Calculated properties

Q: What does DFT (PBE) give for Co3NiSi8 (I4/mmm)?
A: The volume is 12.9 Å³/atom.

Task: estimate the MACE-MPA-0 (machine-learned potential) result for CoPd2Ni (Pmm2, orthorhombic).
Answer: bulk modulus 182 GPa

Q: What does DFT (PBE) give for ordered Ge0.5Si0.5O2 (P-3m1, trigonal)?
A: The formation energy is -2.09 eV/atom.

Task: estimate the PET-OMAD-S (machine-learned potential) result for ordered CsSnCl1.5I1.5 (P-4m2, tetragonal).
Answer: lowest optical phonon at the zone centre (negative if imaginary) -116.2 cm⁻¹

Q: What does revTPSS give for Ba3HfTi2O9 (Cmmm, orthorhombic)?
A: The mean electron effective mass is 0.66 m_e.

Task: estimate the DFT (PBEsol) result for LaScAl2O6 (Imm2, orthorhombic).
Answer: hole mass (harmonic mean over directions) 1.070 m_e

Task: estimate the WC result for ordered LuTa0.5Nb0.5O4 (P2, monoclinic).
Answer: hole mass (harmonic mean over directions) 1.905 m_e

Task: estimate the DFT (PBE) result for Mn2NCl (P3m1, trigonal).
Answer: lattice constant a 3.173 Å, lattice constant c 6.115 Å, density 4.962 g/cm³, mean distance to the nearest neighbour 1.997 Å, shortest distance from Cl to its first shell of neighbours 2.446 Å and longest distance from Cl to its first shell of neighbours 2.485 Å

Q: What does DFT (PBEsol) give for a two-dimensional (2D) nanosheet of WSSe?
A: The formation energy is -0.74 eV/atom.

Task: estimate the DFT (PBEsol) result for WTi2VO8 (C222, orthorhombic).
Answer: density of states within about 0.4 eV of the Fermi level 0.482 states/eV per atom, spin polarisation near the Fermi level 40.26 % and largest spin moment on one atom 1.652 μB

Task: estimate the DFT (r2SCAN) result for ErTaO4 (I-4m2, tetragonal).
Answer: density of states within about 0.2 eV of the Fermi level 0.880 states/eV per atom, spin polarisation near the Fermi level -100 % and largest spin moment on one atom 2.902 μB

Q: What does MACE-MPA-0 (machine-learned potential) give for BaCaYBiO6 (F-43m)?
A: The lowest optical phonon at the zone centre (negative if imaginary) is -199.1 cm⁻¹.

Q: What does DFT (PBE) give for L12 Ni3Ga (with the lattice vectors of Ni3Si) (remark: without LO-TO splitting)?
A: The highest zone-center phonon frequency is 312 cm-1.

Task: estimate the MACE-MPA-0 (machine-learned potential) result for Mg2TiGeO6 (R3, rhombohedral) (under biaxial strain of +1.6% in the (0001) plane).
Answer: volume 10.6 Å³/atom

Task: estimate the DFT (PBEsol) result for MgLiSn (F-43m) (+1% uniaxial strain along [111]).
Answer: volume 21.4 Å³/atom

Q: What does DFT (PBEsol) give for ordered SrHf0.5Zr0.5O3 (P4/mmm, tetragonal)?
A: The elastic constant C33 is 358.5 GPa, the elastic constant C44 is 78.77 GPa, the Poisson's ratio (Hill average) is 0.255, the longitudinal speed of sound in a polycrystal is 6.860 km/s, the transverse speed of sound in a polycrystal is 3.936 km/s and the elastic Debye temperature is 540.9 K.